Calculated properties

r2SCAN+rVV10 run on pristine (10-10)-oriented slab of wurtzite-phase ZnO, surface Zn atom (bonded to 3 O, and to Si of the adsorbate; 0.3 Å above the adsorbate-free surface's top heavy atom) beside the adsorbed product of the step Si2Cl6 → SiCl3* + SiCl3* (SiCl3 = trichlorosilyl), surface coverage 0.75 nm⁻² (remark: the product may have lower forms) finished: minimum Zn–O bond length = 1.98 angstrom, longest Zn–O bond length = 2.17 angstrom, Zn–Si bond length to the adsorbate = 2.39 angstrom